Calculated properties

Boltzmann equation in r2SCAN gives tetragonal MgHgSi2P4 (I-4, no. 82) a fraction of the phonon thermal conductivity carried by interband tunneling at 300 K (r2SCAN BTE) of 1.65 %, a lattice thermal conductivity anisotropy ratio κ_max/κ_min at 300 K (BTE, r2SCAN) of 1.01, a minimum principal component of κph(300 K) from the BTE at the r²SCAN level of 7.21 W/m-K, a r2SCAN BTE mode-averaged phonon linewidth normalized by frequency at 300 K of 1.20 %, a directionally averaged lattice thermal conductivity κL at 300 K from the r2SCAN phonon BTE of 7.26 W/m-K and an average lattice thermal conductivity at 300 K for a grain size of 20 nm (r2SCAN) of 2.16 W/m-K.
Boltzmann equation in r2SCAN+rVV10 gives monoclinic LaY3Se6 (P21/m, no. 11) a fraction of the phonon thermal conductivity carried by interband tunneling at 300 K (r2SCAN BTE) of 8.84 %, a lattice thermal conductivity anisotropy ratio κ_max/κ_min at 300 K (BTE, r2SCAN) of 1.87, a minimum principal component of κph(300 K) from the BTE at the r²SCAN level of 1.87 W/m-K, a r2SCAN BTE mode-averaged phonon linewidth normalized by frequency at 300 K of 1.20 % and a directionally averaged lattice thermal conductivity κL at 300 K from the r2SCAN phonon BTE of 2.58 W/m-K.
Boltzmann equation in r2SCAN predicts that CuGaGeTe4 (I-4) has a fraction of the phonon thermal conductivity carried by interband tunneling at 300 K (r2SCAN BTE) of 0.89 %, a lattice thermal conductivity anisotropy ratio κ_max/κ_min at 300 K (BTE, r2SCAN) of 1.01, a minimum principal component of κph(300 K) from the BTE at the r²SCAN level of 4.91 W/m-K, a r2SCAN BTE mode-averaged phonon linewidth normalized by frequency at 300 K of 1.37 % and a directionally averaged lattice thermal conductivity κL at 300 K from the r2SCAN phonon BTE of 4.94 W/m-K.
Boltzmann equation in r2SCAN predicts that monoclinic Ca2Zr3O8 (C2/m, no. 12) has a fraction of the phonon thermal conductivity carried by interband tunneling at 300 K (r2SCAN BTE) of 5.81 %, a lattice thermal conductivity anisotropy ratio κ_max/κ_min at 300 K (BTE, r2SCAN) of 1.65, a lowest directional κL at 300 K (r2SCAN) of 4.69 W/m-K, a r2SCAN BTE mode-averaged phonon linewidth normalized by frequency at 300 K of 2.06 % and a directionally averaged lattice thermal conductivity κL at 300 K from the r2SCAN phonon BTE of 6.34 W/m-K.
Boltzmann equation in r2SCAN+rVV10 predicts that trigonal Mg2Ga2S5 (P-3m1, no. 164) has a fraction of the phonon thermal conductivity carried by interband tunneling at 300 K (r2SCAN BTE) of 1.84 %, a lattice thermal conductivity anisotropy ratio κ_max/κ_min at 300 K (BTE, r2SCAN) of 9.48, a minimum principal component of κph(300 K) from the BTE at the r²SCAN level of 1.49 W/m-K, a r2SCAN BTE mode-averaged phonon linewidth normalized by frequency at 300 K of 1.35 % and a directionally averaged κL at 300 K (r2SCAN, with vdW corrections for layers and chains) of 9.94 W/m-K.
Boltzmann equation in r2SCAN predicts that tetragonal MgZn3Se4 (I-42m, no. 121) has a fraction of the phonon thermal conductivity carried by interband tunneling at 300 K (r2SCAN BTE) of 1.00 %, a lattice thermal conductivity anisotropy ratio κ_max/κ_min at 300 K (BTE, r2SCAN) of 1.00, a minimum principal component of κph(300 K) from the BTE at the r²SCAN level of 12.88 W/m-K, a r2SCAN BTE mode-averaged phonon linewidth normalized by frequency at 300 K of 0.90 % and an orientationally averaged κ_lat at 300 K from r2SCAN of 12.9 W/m-K.
Boltzmann equation in r2SCAN gives tetragonal CuCd2InSe4 (I-42m, no. 121) a fraction of the phonon thermal conductivity carried by interband tunneling at 300 K (r2SCAN BTE) of 2.18 %, a lattice thermal conductivity anisotropy ratio κ_max/κ_min at 300 K (BTE, r2SCAN) of 1.02, a minimum principal component of κph(300 K) from the BTE at the r²SCAN level of 5.92 W/m-K, a r2SCAN BTE mode-averaged phonon linewidth normalized by frequency at 300 K of 3.60 %, a directionally averaged lattice thermal conductivity κL at 300 K from the r2SCAN phonon BTE of 5.99 W/m-K and an average lattice thermal conductivity at 300 K for a grain size of 20 nm (r2SCAN) of 1.28 W/m-K.
Boltzmann equation in r2SCAN gives monoclinic AgGe3Te4 (Pm, no. 6) a fraction of the phonon thermal conductivity carried by interband tunneling at 300 K (r2SCAN BTE) of 28.00 % and a mode-averaged phonon linewidth normalized by frequency at 300 K with the r2SCAN meta-GGA of 4.9 %.
Boltzmann equation in r2SCAN gives tetragonal CaAgF4 (I4/mcm, no. 140) a fraction of the phonon thermal conductivity carried by interband tunneling at 300 K (r2SCAN BTE) of 10.00 % and a r2SCAN BTE mode-averaged phonon linewidth normalized by frequency at 300 K of 3.00 %.
Boltzmann equation in r2SCAN gives orthorhombic Y3GaO6 (Cmc21, no. 36) a fraction of the phonon thermal conductivity carried by interband tunneling at 300 K (r2SCAN BTE) of 8.00 %, a lattice thermal conductivity anisotropy ratio κ_max/κ_min at 300 K (BTE, r2SCAN) of 1.66, a minimum principal component of κph(300 K) from the BTE at the r²SCAN level of 4.37 W/m-K, a r2SCAN BTE mode-averaged phonon linewidth normalized by frequency at 300 K of 1.80 % and an orientationally averaged κ_lat at 300 K from r2SCAN of 5.73 W/m-K.
Boltzmann equation in r2SCAN+rVV10 predicts that wurtzite MgTe has a fraction of the phonon thermal conductivity carried by interband tunneling at 300 K (r2SCAN BTE) of 0.24 %, a lattice thermal conductivity anisotropy ratio κ_max/κ_min at 300 K (BTE, r2SCAN) of 1.20, a minimum principal component of κph(300 K) from the BTE at the r²SCAN level of 12.61 W/m-K, a r2SCAN BTE mode-averaged phonon linewidth normalized by frequency at 300 K of 0.93 % and an average lattice thermal conductivity at 300 K (r2SCAN+rVV10) of 13.44 W/m-K.
Boltzmann equation in r2SCAN+rVV10 predicts that trigonal LaGaGeH (P3m1, no. 156) has a fraction of the phonon thermal conductivity carried by interband tunneling at 300 K (r2SCAN BTE) of 3.52 % and a r2SCAN BTE mode-averaged phonon linewidth normalized by frequency at 300 K of 2.56 %.
Boltzmann equation in r2SCAN predicts that LaScGe2O7 (C2) has a fraction of the phonon thermal conductivity carried by interband tunneling at 300 K (r2SCAN BTE) of 9.09 %, a lattice thermal conductivity anisotropy ratio κ_max/κ_min at 300 K (BTE, r2SCAN) of 1.59, a minimum principal component of κph(300 K) from the BTE at the r²SCAN level of 2.99 W/m-K, a r2SCAN BTE mode-averaged phonon linewidth normalized by frequency at 300 K of 2.28 % and an orientationally averaged κ_lat at 300 K from r2SCAN of 3.83 W/m-K.
Boltzmann equation in r2SCAN gives Y6IrO12 (R-3) a fraction of the phonon thermal conductivity carried by interband tunneling at 300 K (r2SCAN BTE) of 8.11 % and a r2SCAN BTE mode-averaged phonon linewidth normalized by frequency at 300 K of 2.05 %.
Boltzmann equation in r2SCAN+rVV10 gives triclinic Ta2Te9 (P-1, no. 2) a fraction of the phonon thermal conductivity carried by interband tunneling at 300 K (r2SCAN BTE) of 7.76 %, a lattice thermal conductivity anisotropy ratio κ_max/κ_min at 300 K (BTE, r2SCAN) of 5.37, a minimum principal component of κph(300 K) from the BTE at the r²SCAN level of 0.35 W/m-K, a r2SCAN BTE mode-averaged phonon linewidth normalized by frequency at 300 K of 2.02 % and a directionally averaged lattice thermal conductivity κL at 300 K from the r2SCAN phonon BTE of 0.92 W/m-K.
Boltzmann equation in r2SCAN predicts that trigonal AgSbTeO6 (P-31c, no. 163) has a fraction of the phonon thermal conductivity carried by interband tunneling at 300 K (r2SCAN BTE) of 5.47 %, a lattice thermal conductivity anisotropy ratio κ_max/κ_min at 300 K (BTE, r2SCAN) of 5.09, a minimum principal component of κph(300 K) from the BTE at the r²SCAN level of 1.11 W/m-K, a r2SCAN BTE mode-averaged phonon linewidth normalized by frequency at 300 K of 1.45 % and a directionally averaged lattice thermal conductivity κL at 300 K from the r2SCAN phonon BTE of 4.15 W/m-K.
Boltzmann equation in r2SCAN gives Mg3Ti2O7 (Cmc21) a fraction of the phonon thermal conductivity carried by interband tunneling at 300 K (r2SCAN BTE) of 27.64 %, a lattice thermal conductivity anisotropy ratio κ_max/κ_min at 300 K (BTE, r2SCAN) of 1.11, a lowest directional κL at 300 K (r2SCAN) of 3.66 W/m-K, a r2SCAN BTE mode-averaged phonon linewidth normalized by frequency at 300 K of 3.18 % and a directionally averaged lattice thermal conductivity κL at 300 K from the r2SCAN phonon BTE of 3.82 W/m-K.
Boltzmann equation in r2SCAN+rVV10 predicts that tetragonal Al2GeTe (I-42d, no. 122) has a fraction of the phonon thermal conductivity carried by interband tunneling at 300 K (r2SCAN BTE) of 0.66 %, a lattice thermal conductivity anisotropy ratio κ_max/κ_min at 300 K (BTE, r2SCAN) of 1.11, a minimum principal component of κph(300 K) from the BTE at the r²SCAN level of 21.68 W/m-K, a r2SCAN BTE mode-averaged phonon linewidth normalized by frequency at 300 K of 0.72 % and a directionally averaged lattice thermal conductivity κL at 300 K from the r2SCAN phonon BTE of 23.31 W/m-K.
Boltzmann equation in r2SCAN predicts that trigonal LaGa2H2 (P-3m1, no. 164) has a fraction of the phonon thermal conductivity carried by interband tunneling at 300 K (r2SCAN BTE) of 2.02 % and a r2SCAN BTE mode-averaged phonon linewidth normalized by frequency at 300 K of 6.96 %.
Boltzmann equation in r2SCAN gives CdSb4O9 (P2/c) a fraction of the phonon thermal conductivity carried by interband tunneling at 300 K (r2SCAN BTE) of 14.88 %, a ratio of the largest to the smallest principal lattice thermal conductivity at 300 K calculated with r2SCAN of 1.64, a lowest directional κL at 300 K (r2SCAN) of 2.26 W/m-K, a mode-averaged phonon linewidth normalized by frequency at 300 K with the r2SCAN meta-GGA of 2.8 % and a directionally averaged lattice thermal conductivity κL at 300 K from the r2SCAN phonon BTE of 2.76 W/m-K.
Boltzmann equation in r2SCAN gives KSi (I41/acd) a fraction of the phonon thermal conductivity carried by interband tunneling at 300 K (r2SCAN BTE) of 34.93 %, a lattice thermal conductivity anisotropy ratio κ_max/κ_min at 300 K (BTE, r2SCAN) of 1.16, a minimum principal component of κph(300 K) from the BTE at the r²SCAN level of 0.59 W/m-K, a r2SCAN BTE mode-averaged phonon linewidth normalized by frequency at 300 K of 3.40 % and a directionally averaged lattice thermal conductivity κL at 300 K from the r2SCAN phonon BTE of 0.66 W/m-K.
Boltzmann equation in r2SCAN+rVV10 predicts that Cu2In2TeS3 (C2) has a fraction of the phonon thermal conductivity carried by interband tunneling at 300 K (r2SCAN BTE) of 1.42 %, a lattice thermal conductivity anisotropy ratio κ_max/κ_min at 300 K (BTE, r2SCAN) of 1.11, a minimum principal component of κph(300 K) from the BTE at the r²SCAN level of 6.18 W/m-K, a r2SCAN BTE mode-averaged phonon linewidth normalized by frequency at 300 K of 2.19 % and an average lattice thermal conductivity at 300 K (r2SCAN+rVV10) of 6.42 W/m-K.
Boltzmann equation in r2SCAN predicts that trigonal Ca5Nb4O15 (P-3c1, no. 165) has a fraction of the phonon thermal conductivity carried by interband tunneling at 300 K (r2SCAN BTE) of 43.93 % and a r2SCAN BTE mode-averaged phonon linewidth normalized by frequency at 300 K of 4.44 %.
Boltzmann equation in r2SCAN predicts that rhombohedral Ba4HfO6 (R-3c, no. 167) has a fraction of the phonon thermal conductivity carried by interband tunneling at 300 K (r2SCAN BTE) of 16.44 %, a lattice thermal conductivity anisotropy ratio κ_max/κ_min at 300 K (BTE, r2SCAN) of 1.50, a lowest directional κL at 300 K (r2SCAN) of 1.99 W/m-K, a r2SCAN BTE mode-averaged phonon linewidth normalized by frequency at 300 K of 3.04 % and a directionally averaged lattice thermal conductivity κL at 300 K from the r2SCAN phonon BTE of 2.31 W/m-K.
Boltzmann equation in r2SCAN predicts that tetragonal CuIn2AsTe2 (I-4m2, no. 119) has a fraction of the phonon thermal conductivity carried by interband tunneling at 300 K (r2SCAN BTE) of 0.78 % and a mode-averaged phonon linewidth normalized by frequency at 300 K with the r2SCAN meta-GGA of 1.3 %.
Boltzmann equation in r2SCAN+rVV10 predicts that tetragonal In2AlAs3 (I-4m2, no. 119) has a fraction of the phonon thermal conductivity carried by interband tunneling at 300 K (r2SCAN BTE) of 0.43 %, a lattice thermal conductivity anisotropy ratio κ_max/κ_min at 300 K (BTE, r2SCAN) of 1.58, a minimum principal component of κph(300 K) from the BTE at the r²SCAN level of 12.76 W/m-K, a mean fractional phonon linewidth ⟨Γ/ω⟩ at T = 300 K from vdW-corrected r²SCAN of 0.7 % and a directionally averaged lattice thermal conductivity κL at 300 K from the r2SCAN phonon BTE of 17.73 W/m-K.
Boltzmann equation in r2SCAN gives monoclinic Ag2Ga2TeSe3 (C2, no. 5) a fraction of the phonon thermal conductivity carried by interband tunneling at 300 K (r2SCAN BTE) of 14.07 %, a lattice thermal conductivity anisotropy ratio κ_max/κ_min at 300 K (BTE, r2SCAN) of 1.18, a minimum principal component of κph(300 K) from the BTE at the r²SCAN level of 0.74 W/m-K, a r2SCAN BTE mode-averaged phonon linewidth normalized by frequency at 300 K of 4.93 % and a directionally averaged lattice thermal conductivity κL at 300 K from the r2SCAN phonon BTE of 0.79 W/m-K.
Boltzmann equation in r2SCAN predicts that monoclinic BaCaCoN2 (C2/m, no. 12) has a fraction of the phonon thermal conductivity carried by interband tunneling at 300 K (r2SCAN BTE) of 2.77 % and a r2SCAN BTE mode-averaged phonon linewidth normalized by frequency at 300 K of 2.30 %.
Boltzmann equation in r2SCAN+rVV10 gives rhombohedral Al4C3 a fraction of the phonon thermal conductivity carried by interband tunneling at 300 K (r2SCAN BTE) of 1.16 %, a lattice thermal conductivity anisotropy ratio κ_max/κ_min at 300 K (BTE, r2SCAN) of 1.02, a minimum principal component of κph(300 K) from the BTE at the r²SCAN level of 28.79 W/m-K, a r2SCAN BTE mode-averaged phonon linewidth normalized by frequency at 300 K of 1.17 % and an average lattice thermal conductivity at 300 K (r2SCAN+rVV10) of 29.3 W/m-K.
Boltzmann equation in r2SCAN+rVV10 predicts that 2H-WS2 (P63/mmc, no. 194) has a fraction of the phonon thermal conductivity carried by interband tunneling at 300 K (r2SCAN BTE) of 0.02 %, a lattice thermal conductivity anisotropy ratio κ_max/κ_min at 300 K (BTE, r2SCAN) of 51.48, a r2SCAN BTE mode-averaged phonon linewidth normalized by frequency at 300 K of 0.13 %, a directionally averaged lattice thermal conductivity κL at 300 K from the r2SCAN phonon BTE of 135.60 W/m-K and an average lattice thermal conductivity at 300 K for a grain size of 20 nm (r2SCAN+rVV10) of 9.02 W/m-K. Experimentally, it has a thermal conductivity of 53 W/(m K) (bilayer).
Boltzmann equation in r2SCAN predicts that CsScTe2 (R-3m) has a fraction of the phonon thermal conductivity carried by interband tunneling at 300 K (r2SCAN BTE) of 3.50 %, a lattice thermal conductivity anisotropy ratio κ_max/κ_min at 300 K (BTE, r2SCAN) of 1.29, a minimum principal component of κph(300 K) from the BTE at the r²SCAN level of 1.63 W/m-K, a r2SCAN BTE mode-averaged phonon linewidth normalized by frequency at 300 K of 2.37 % and an orientationally averaged κ_lat at 300 K from r2SCAN of 1.95 W/m-K.
Boltzmann equation in r2SCAN gives tetragonal MgCdZn2O4 (I-42m, no. 121) a fraction of the phonon thermal conductivity carried by interband tunneling at 300 K (r2SCAN BTE) of 1.10 %, a lattice thermal conductivity anisotropy ratio κ_max/κ_min at 300 K (BTE, r2SCAN) of 1.30, a minimum principal component of κph(300 K) from the BTE at the r²SCAN level of 11.83 W/m-K, a r2SCAN BTE mode-averaged phonon linewidth normalized by frequency at 300 K of 1.13 % and a directionally averaged lattice thermal conductivity κL at 300 K from the r2SCAN phonon BTE of 14.21 W/m-K.